Simulation summary

Crystal  Symmetry  Theory  Remark  Computed band gap [eV]  experimental value
Rh2Sn intermetallic  Pnma  HSE06  -  0.00  -
cesium cerium titanium sulfide (Cs2Ce2TiS6)  C2/m  HSE06  -  2.08  -
rubidium potassium neptunium chloride (RbKNp2Cl8)  P-1  r²SCAN+U  -  2.65  -
rubidium manganese antimonide (RbMnSb)  P4/nmm  r²SCAN+rVV10  -  1.28  -
barium copper manganese selenide (BaCuMnSe3)  P2_1/m  r²SCAN  -  0.00  -
VRhIr4  Cmmm  r²SCAN  -  0.00  -
Na5Pr4Ge4O16F  I-4  HSE06  4f levels left out  5.57  -
rubidium barium plutonium iodide (RbBa2PuI8)  P2/m  r²SCAN+U  -  1.72  -
LaCoB5O10  P2_1/c  HSE06  -  5.10  -
C12H24Cl4CuN6O8S2  P-1  HSE06  -  3.19  -
C22H42N4NiO6  P-1  HSE06  -  4.71  -
rubidium cadmium molybdenum fluoride (RbCdMoF6)  Imma  HSE06  -  3.18  -
Cs2TcI4Br2  C2/m  HSE06  -  1.86  -
C17H17N3O2  Pc  HSE06  -  3.11  -
olivine Tm2ZnS4  -  HSE06  4f levels left out  3.37  band gap 3.6 eV (olivine type)
NiAuSn intermetallic  Pnma  r²SCAN  -  0.00  -
rubidium silver sulfide (Rb3AgS2)  R-3c  HSE06  -  3.18  -
LaCeGeCl2  P3m1  HSE06  -  0.75  -
chromium tin selenide (Cr3Sn2Se6)  C2/m  HSE06  -  0.00  -
aluminum vanadium fluoride (AlV2F9)  P-3m1  HSE06  -  3.48  -
Ca2Cu(SeO2Cl)2(SeO3)2  P-1  r²SCAN+U  -  2.56  -
C26H22N6S8  P-1  HSE06  -  0.00  -
sodium lead technetium fluoride (Na2PbTcF8)  P2/m  HSE06  -  3.83  -
potassium protactinium osmium oxide (K2PaOsO6)  Fm-3m  HSE06  -  1.64  -
lithium iridium germanide (LiIrGe)  P4/nmm  HSE06  -  0.00  -
Li4Dy3HoTe8  R-3m  r²SCAN+rVV10  4f levels left out  1.22  -
radium plutonium fluoride (RaPuF6)  R-3m  HSE06  -  3.97  -
rubidium phosphide (RbP7)  Pbcm  r²SCAN+rVV10  -  1.41  -
C14H11Br2Cu2N5  P-1  HSE06  -  1.55  -
TiTcFeSb  F-43m  HSE06  -  1.33  -
CaAl2TeO6  C2/c  HSE06  -  4.51  -
TlCu6O8I  Fm-3m  HSE06  -  0.00  -